Calculated properties

With transition-state theory on ωB97M-V//r2SCAN+rVV10, we obtain for the reaction O-H* + PCl3 → O-PCl2* + HCl on dried amorphous SiO2 surface exposing strained Si sites (free OH density 1.4 nm⁻²) (1.45 nm² surface unit cell, gas-phase pressure of 10 Pa) (remark: r2SCAN+rVV10 missed its lab check on sticking probabilities; one patch of a glass that a learned potential made; the slab has a lower form; with estimated vibrations) a log10 of the site-normalized net reaction rate in s⁻¹ at 150 °C, with competing channels neglected of -11.8, a log10 of the site-normalized net reaction rate in s⁻¹ at 250 °C, with competing channels neglected of -9.7, a log10 of the site-normalized net reaction rate in s⁻¹ at 350 °C, with competing channels neglected of -8.2 and a log10 of the site-normalized net reaction rate in s⁻¹ at 450 °C, with competing channels neglected of -7.1.

With transition-state theory on rev-vdW-DF2//r2SCAN+rVV10, we obtain for the reaction C3H7Cl2Si* + H* → C3H8 + Cl2Si* at a full inhibitor layer of trichloro(propyl)silane (bound by Si(nPr)Cl3 + H* → SiC3H7Cl2* + HCl; 2.6 per nm²) on a-Si3N4 with an areal density of 4.3 per nm² for NH2 and 4.3 per nm² for NH (1.16 nm² supercell) (remark: r2SCAN+rVV10 missed its lab check on layers' densities and losses; its edge-sharing tetrahedra may be unusually reactive; one patch of a glass that a learned potential made; the loss may only thin the layer; the slab has a lower form; with estimated vibrations) a log10 of the site-normalized net reaction rate in s⁻¹ at 150 °C, with competing channels neglected of -23.5, a log10 of the site-normalized net reaction rate in s⁻¹ at 250 °C, with competing channels neglected of -16.5, a log10 of the site-normalized net reaction rate in s⁻¹ at 350 °C, with competing channels neglected of -11.7 and a log10 of the site-normalized net reaction rate in s⁻¹ at 450 °C, with competing channels neglected of -8.2.

With transition-state theory on ωB97M-V//r2SCAN+rVV10, we obtain for the reaction O-H* + MoO2Cl2 → O-MoO2Cl* + HCl at a full inhibitor layer of (dimethylamino)trimethylsilane (bound by SiMe3(NMe2) + H* → SiC3H9* + C2H7N; 2.7 per nm²) on non-crystalline Al2O3 with 7.2 surface OH groups per square nanometer (1.11 nm² surface unit cell, gas-phase pressure of 10 Pa) (remark: not checked against measurements; one patch of a glass that a learned potential made; the slab has a lower form; with estimated vibrations) a log10 of the site-normalized net reaction rate in s⁻¹ at 250 °C, with competing channels neglected of -2.5, a log10 of the site-normalized net reaction rate in s⁻¹ at 400 °C, with competing channels neglected of -2.1 and a log10 of the site-normalized net reaction rate in s⁻¹ at 550 °C, with competing channels neglected of -1.9.